Within r2SCAN, Ca2Sb2O2Se3 (C2/m) is found to have an average distance between Ca and its 3 nearest neighbours of 2.354 angstrom.